Within r2SCAN+rVV10, C10H14B2Cl4N2O4Pt [P-1] is found to have an average volume of nitrogen atoms by Bader partitioning of 13.4 Å³, an average volume of hydrogen atoms by Bader partitioning of 4.1 Å³, an average volume of platinum atoms by Bader partitioning of 21.4 Å³, an average volume of boron atoms by Bader partitioning of 2.0 Å³, an average volume of carbon atoms by Bader partitioning of 10.8 Å³ and an average volume of oxygen atoms by Bader partitioning of 18.5 Å³.
Within DFT-r2SCAN, MgTiIrPt [F-43m] is found to have an average volume of magnesium atoms by Bader partitioning of 4.8 Å³, an average volume of titanium atoms by Bader partitioning of 9.0 Å³, an average volume of iridium atoms by Bader partitioning of 23.6 Å³ and an average volume of platinum atoms by Bader partitioning of 23.0 Å³.